[SCAN+rVV10] TiAs2O6Cl2 (space group P-3) (remark: doubtful): harmonic mean of the directional hole effective masses = 3.400 mₑ
[AM05] AlGaN₄Sc₂ (space group C2/m, monoclinic): harmonic mean of the directional hole effective masses = 0.561 mₑ
[r2SCAN+D3(BJ)-ATM] As₃BrZn₂ (space group C2/c, monoclinic): harmonic mean of the directional hole effective masses = 0.564 mₑ
[optB88-vdW] AlInTe₄Zn (space group I4̄, tetragonal): harmonic mean of the directional hole effective masses = 0.231 mₑ, G_Hill = 17.48 GPa, VRH Young's modulus = 43.81 GPa, elastic stiffness c11 = 43.67 GPa, elastic stiffness c12 = 17.90 GPa
[r2SCAN+rVV10] O₆SiSnZn₂ (space group R3, rhombohedral) (remark: doubtful): harmonic mean of the directional hole effective masses = 2.111 mₑ
[PBEsol+U] S₃Sc₂SeZn (space group Cm, monoclinic): harmonic mean of the directional hole effective masses = 2.525 mₑ
[LDA] AlGa₂P₂Sb (space group Cm, monoclinic) (remark: doubtful): harmonic mean of the directional hole effective masses = 0.224 mₑ
[LDA] CsLaO₈S₂ (space group P3̄m1, trigonal) (remark: doubtful): harmonic mean of the directional hole effective masses = 2.247 mₑ
[LAK] AsMgPSn (space group Cc, monoclinic): harmonic mean of the directional hole effective masses = 0.296 mₑ
[r2SCAN] CdGaInO₆Si (space group R3, rhombohedral) (remark: doubtful): harmonic mean of the directional hole effective masses = 2.235 mₑ
[SOGGA] O₄ScY (space group Cm, monoclinic): harmonic mean of the directional hole effective masses = 1.874 mₑ
[rSCAN] ordered SrTe₀.₂₅S₀.₇₅ (space group Pm3̄m, cubic): harmonic mean of the directional hole effective masses = 0.472 mₑ
[MS1] Ca₂H₅Ir (space group I4mm, tetragonal): harmonic mean of the directional hole effective masses = 1.015 mₑ
[PBEsol] ClF₂Li (space group C2/m, monoclinic): harmonic mean of the directional hole effective masses = 1.339 mₑ
[r2SCAN] AlAs₃Ga₄P₂ (space group R3m, rhombohedral): harmonic mean of the directional hole effective masses = 0.186 mₑ
[TASK] SnGe3Se4 (space group Pm): harmonic mean of the directional hole effective masses = 0.402 mₑ